Simulation summary

MnP-type PdSn, (010) surface, 7.9 Å thick layer; PET-OMat-S (machine-learned potential); surface energy 0.89 J/m2